Calculated properties

Formula & Space group & Theory & Result \\
\hline
monoclinic VCrSi$_{2}$ & P2$_{1}$ & vdW-DF & bulk elastic modulus 166 GPa \\
Lu2Si2O7 & P21/m & PBEsol & average electron effective mass 0.43 m_e \\